Within transition-state theory on r2SCAN+rVV10 with PBEsol's prefactor, an isolated W adatom on Mo(110) whose top layer contains Co at a fraction of 1/4 (remark: not checked against measurements; the added element's arrangement is assumed) is found to have a rate per path of hopping in the easiest direction (25 °C) of 7.5e-06 s⁻¹, a rate per path of hopping in the easiest direction (100 °C) of 0.025 s⁻¹, a rate per path of hopping in the easiest direction (250 °C) of 250 s⁻¹ and a rate per path of hopping in the easiest direction (400 °C) of 43000 s⁻¹.

an isolated Cu adatom on Cu(111) with 0.25 ML of Cr substituted into the surface layer was studied in transition-state theory on RPBE with PBEsol's prefactor (remark: not checked against measurements; the added element's arrangement is assumed), where its rate per path of hopping in the easiest direction (25 °C) equals 2.4e+08 s⁻¹, its rate per path of hopping in the easiest direction (100 °C) equals 1.5e+09 s⁻¹, its rate per path of hopping in the easiest direction (250 °C) equals 1.2e+10 s⁻¹ and its rate per path of hopping in the easiest direction (400 °C) equals 3.9e+10 s⁻¹.

a single Ir adatom on Ir(111) with Cr in a quarter of its top layer was studied in transition-state theory on r2SCAN+rVV10 with PBEsol's prefactor (remark: not checked against measurements; the program warned about an electronic state; the added element's arrangement is assumed), where its rate per path of hopping in the easiest direction (25 °C) equals 6.2e+08 s⁻¹, its rate per path of hopping in the easiest direction (100 °C) equals 3.2e+09 s⁻¹, its rate per path of hopping in the easiest direction (250 °C) equals 2.1e+10 s⁻¹ and its rate per path of hopping in the easiest direction (400 °C) equals 6e+10 s⁻¹.

a single Cu adatom on W(110) with Sb in a quarter of its top layer was studied in transition-state theory on RPBE with r2SCAN+rVV10's prefactor (remark: not checked against measurements; the added element's arrangement is assumed), where its rate per path of hopping in the easiest direction (25 °C) equals 120 s⁻¹, its rate per path of hopping in the easiest direction (100 °C) equals 15000 s⁻¹, its rate per path of hopping in the easiest direction (250 °C) equals 3.7e+06 s⁻¹ and its rate per path of hopping in the easiest direction (400 °C) equals 7.9e+07 s⁻¹.

Within transition-state theory on PBEsol with r2SCAN+rVV10's prefactor, a single W atom adsorbed on Ru(0001) (remark: the same calculation in r2SCAN+rVV10 missed its lab check on barriers) is found to have a rate per path of hopping in the easiest direction (25 °C) of 36 s⁻¹, a rate per path of hopping in the easiest direction (100 °C) of 5400 s⁻¹, a rate per path of hopping in the easiest direction (250 °C) of 1.6e+06 s⁻¹ and a rate per path of hopping in the easiest direction (400 °C) of 3.9e+07 s⁻¹.

Within transition-state theory on RPBE, a single In atom adsorbed on Co(0001) (remark: the same calculation in r2SCAN+rVV10 missed its lab check on barriers; only a scale, as the barrier is under 3 kT) is found to have a rate per path of hopping in the easiest direction (25 °C) of 2.4e+11 s⁻¹, a rate per path of hopping in the easiest direction (100 °C) of 3e+11 s⁻¹, a rate per path of hopping in the easiest direction (250 °C) of 3.7e+11 s⁻¹ and a rate per path of hopping in the easiest direction (400 °C) of 4.2e+11 s⁻¹.